Computed values

O at the asymmetric 35.4° grain boundary (1 -4 1)/(-11 -4 5) (Σ27) in L12 Al3Sc (lowest arrangement found, 1.88 solute atoms per nm²) was studied in RPBE (remark: not checked against measurements), where its mean energy of segregation per solute atom from its most stable position in bulk Al3Sc (negative if exothermic) equals -1.28 eV.